| crystal | symmetry | case | experiment | method | remark | result |
|---|---|---|---|---|---|---|
| SnCdTlKSe4 | No. 23 | at the lattice parameters of KTlCdSnTe4 | - | PBEsol+D3 | - | theoretical direct band gap 1.802 eV |
| SnTiSr2O6 | No. 25 | - | - | B3LYP+SOC | - | theoretical direct band gap 4.792 eV |
| Hf4N3 | No. 12 | (001) biaxial strain, ε = -3% | - | r2SCAN+D3(BJ)-ATM | - | volume per atom 12.7 Å3/atom |
| AuYTe2 | No. 164 | - | - | AM05+U | - | volume per atom 26.9 Å3/atom |
| AlAgPdHf | No. 216 | - | - | MACE-MPA-0 (machine-learned potential) | - | volume per atom 17.3 Å3/atom |
| SnSrSb2O8 | No. 12 | - | - | HSE06 hybrid DFT | - | theoretical direct band gap 3.409 eV |
| Rh5Cu | P-3m1 | - | - | r2SCAN meta-GGA | - | theoretical band gap 0.00 eV |
| Ni3RuCu3Mo | No. 38 | - | - | HSE06 hybrid DFT | - | theoretical band gap 0.00 eV |
| arsenic monoselenide | No. 15 | pressurized to 3 GPa | AsSe (amorphous) at ambient pressure: optical gap = 2.0 eV (approximate) | rev-vdW-DF2 | - | theoretical band gap 0.33 eV |
| Ga2Ir2Ge | No. 164 | - | - | AM05 | - | D(E) averaged from about 0.2 eV below to about 0.2 eV above EF 0.362 states/eV per atom |
| HfCs2F4Br2 | No. 12 | - | - | PET-MAD-S 1.6 (machine-learned potential) | doubtful: it relaxed to a cell whose proportions differ from the given one's by over 8%; without LO-TO splitting | ω_max(Γ) 553 cm-1 |
| Cu4HgS5 | No. 82 | - | - | SevenNet-0 (machine-learned potential) | - | second-order elastic constant C44 18.91 GPa; ν (Hill average) 0.423; longitudinal wave speed cL in a polycrystal 4.183 km s⁻¹; polycrystalline transverse sound velocity 1.529 km s⁻¹; ΘD (elastic) 193.1 K |
| Au7Cu | Cmmm | - | - | r2SCAN-L | - | D(E) averaged from about 0.2 eV below to about 0.2 eV above EF 0.259 states/eV per atom |
| Cu2CdGeTe4 | Fmm2 | - | - | AM05 | - | theoretical band gap 0.00 eV |
| Mg2SeS | P-4m2 | -1% uniaxial strain along [100] | - | PBEsol+D3(BJ) | - | effective mass of electrons 0.24 mₑ |
| V2Ni4Ge5 | No. 72 | ε = +2% along [100], all other strain components zero | - | PET-MAD-S 1.6 (machine-learned potential) | - | strain energy Es 3.709 meV atom⁻¹; uniaxial stress (tension positive) 4.272 GPa |
| W4TaZrNb2Si4 | No. 38 | - | - | MS-B86bl | - | E_f -0.34 eV per atom |
| LaZr2Pb | Cmcm | - | - | r2SCAN meta-GGA | - | D(E) averaged from about 0.2 eV below to about 0.2 eV above EF 0.831 states/eV per atom; GH 32.03 GPa; Young's modulus (Voigt–Reuss–Hill average) 82.69 GPa; ν (Hill average) 0.291; longitudinal wave speed cL in a polycrystal 3.768 km s⁻¹; polycrystalline transverse sound velocity 2.046 km s⁻¹ |
| Co4AsP3Se4 | No. 8 | - | - | r2SCAN meta-GGA | - | D(E) averaged from about 0.4 eV below to about 0.4 eV above EF 0.117 states/eV per atom |
| FeRuBa2O6 | No. 225 | uniaxial strain ε = +1.5% along [111] | - | DFT (PBEsol) | - | volume per atom 12.7 Å3/atom |
| CuBaF6 | No. 166 | - | - | HSE06 hybrid DFT | - | total magnetic moment per atom 0.12 μ_B/atom |
| Al6CrHf | No. 123 | 120° spin-spiral state | - | DFT-LDA | - | D(E) averaged from about 0.4 eV below to about 0.4 eV above EF 0.462 states/eV per atom; highest spin moment of any atom 1.138 Bohr magnetons |
| PdCo | No. 51 | (001) biaxial strain, ε = +3% | - | DFT (PBEsol) | - | a-axis length 4.349 Å; unit-cell edge length b 2.716 Å; length of lattice vector c 4.437 Å; density 10.48 g/cm^3; mean nearest-neighbour (NN) spacing 2.552 Å; minimum distance from Co to its nearest neighbors 2.552 Å |
| IrTa9 | No. 12 | - | - | DFT (PBEsol) | - | volume per atom 17.2 Å3/atom |